{"compound": "TiN(100) (clean surface)", "system": "surface Ti atom (bonded to 5 N, and to C of the adsorbate; level with the adsorbate-free surface's top heavy atom) beside the adsorbed product of the step Ru(dmbd)(CO)3 → Ru(dmbd)(CO)2* + CO* (dmbd = 2,3-dimethylbutadiene), at a coverage of 0.86/nm²", "method": "RPBE ΔSCF on r2SCAN+rVV10 geometries", "remark": "its lab check passed, but had no case like this; the product may have lower forms", "XPS chemical shift of Ti 2p3/2 from the substrate component [eV]": -0.03}
{"compound": "hydroxylated anatase TiO2(001) at a terminal OH coverage of 4.7 nm⁻²", "system": "surface Ti atom (bonded to 6 O; 1.4 Å below the adsorbate-free surface's top heavy atom) beside the adsorbed product of the step O-Ti(OiPr)3* + H2O → O-Ti(OH)(OiPr)2* + iPrOH (earlier: Ti(OiPr)4 binds at O-H and loses OiPr as iPrOH), at a coverage of 0.78/nm²", "method": "HSE06 ΔSCF on r2SCAN+rVV10 geometries", "remark": "its lab check passed, but had no case like this; the real surface's full reconstruction is left out; the product may have lower forms; less sure for a transition metal in a compound", "XPS chemical shift of Ti 2p3/2 from the substrate component [eV]": -0.41}
{"compound": "TiSi2(001) (Strukturbericht C54, clean surface)", "system": "surface Ti atom (bonded to 7 Si, and to F of the adsorbate; 0.1 Å above the adsorbate-free surface's top heavy atom; one of 3 alike) beside reacted WF6 (split into F4W (on Si and Ti), F (on Si and Ti) and F (on Ti)), at a coverage of 0.64/nm²", "method": "RPBE ΔSCF on r2SCAN+rVV10 geometries", "remark": "its lab check passed, but had no case like this; the thin slab distorts; the surface is metastable, as it has a lower form; other products may be lower", "XPS chemical shift of Ti 2p3/2 from the substrate component [eV]": 0.92}